r²SCAN predicts that an O atom (bonded to 1 In and 2 Ga; 3.69 Å from the defect) at an O vacancy holding one H (charge +1; as H on metal; the missing O was bonded to 2 In, 1 Ga and 1 Zn; nearest metals Ga at 2.1 Å, In at 2.2 Å, Zn at 2.3 Å, In at 2.9 Å and Ga at 3.5 Å) in a-InGaZnO (In:Ga:Zn = 2:3:1) (remark: not checked against measurements; a learned potential made the glass; without the cell's charged background, about 0.2 eV higher per unit of positive charge; with the core hole its sign may differ) has an initial-state O 1s binding-energy shift (relative to its element's mean in the defect-free film) of -0.31 eV and an initial-state O 1s binding-energy shift (relative to the same atom without the defect) of 0.02 eV.